[dielectric-dependent PBE0] film of a-Sc0.8Nd0.2O1.29N0.14 on 4H-SiC (remark: a learned potential made the glass; 4f levels left out): computed band gap of the dielectric = 4.786 eV
[dielectric-dependent PBE0] film of a-Ti0.7Nb0.3O2.15 on GaN (remark: a learned potential made the glass): computed band gap of the dielectric = 5.046 eV
[dielectric-dependent PBE0] film of a-Al0.9Si0.1O1.33N0.15 on 4H-SiC (remark: a learned potential made the glass): computed band gap of the dielectric = 6.582 eV
[dielectric-dependent PBE0] film of a-Ge0.7Si0.3O1.71N0.19 on 4H-SiC (remark: a learned potential made the glass): computed band gap of the dielectric = 6.298 eV
[dielectric-dependent PBE0] film of a-Si0.7Hf0.3O1.71N0.19 on GaN (remark: a learned potential made the glass): computed band gap of the dielectric = 7.591 eV
[dielectric-dependent PBE0] film of a-Si0.9B0.1O1.19N0.51 on 4H-SiC (remark: a learned potential made the glass): computed band gap of the dielectric = 7.217 eV
[dielectric-dependent PBE0] film of a-SiZrO4 on GaN (remark: a learned potential made the glass): computed band gap of the dielectric = 7.308 eV
[dielectric-dependent PBE0] film of a-Sr0.6Hf0.4O1.4 on 4H-SiC (remark: a learned potential made the glass): computed band gap of the dielectric = 5.570 eV
[dielectric-dependent PBE0] film of a-Al2O3 on InAs (remark: a learned potential made the glass; this method failed its lab check): computed band gap of the dielectric = 7.250 eV
[dielectric-dependent PBE0] film of a-Y2O3 on 4H-SiC (remark: a learned potential made the glass): computed band gap of the dielectric = 5.461 eV
[dielectric-dependent PBE0] film of a-BO1.09N0.27 on Ge (remark: a learned potential made the glass; this method failed its lab check): computed band gap of the dielectric = 8.368 eV
[dielectric-dependent PBE0] film of a-Sr0.6Ti0.4O1.4 on GaN (remark: a learned potential made the glass): computed band gap of the dielectric = 5.837 eV